Calculated properties

Compound  Symmetry  Case  Theory  Remark  Surface energy [J/m²]
Fe9Si  R-3m  (10-10) surface  r²SCAN  -  2.56
AuAs3 (112) surface  I-42d, tetragonal  -  r²SCAN+rVV10  -  0.43
MoMnRu6 (20-21) surface  P-6m2, hexagonal  -  r²SCAN+rVV10  -  3.21
chalcopyrite MgSnSb2 (211) surface  -  -  r²SCAN+rVV10  -  0.64
NiV2Cl6 (20-1) surface  C2/m, monoclinic  -  r²SCAN+U  -  0.48
MnFe (102) surface  P4/nmm, tetragonal  -  r²SCAN  -  2.16
ScMgCCl (0001) surface  P63mc, hexagonal  -  r²SCAN  may be polar  0.70
kagome iron germanide (10-13) surface  -  -  r²SCAN  -  1.36
Na2CuSb (310) surface  Cmcm, orthorhombic  -  r²SCAN  perhaps lowered by a distortion  0.49
Co3Ni4Pt (101) surface  P4/mmm, tetragonal  -  r²SCAN  -  2.33
Co9Si (103) surface  Imma, orthorhombic  -  r²SCAN  -  2.49
Co2TiIn (10-11) surface  P63/mmc, hexagonal  -  r²SCAN  -  1.90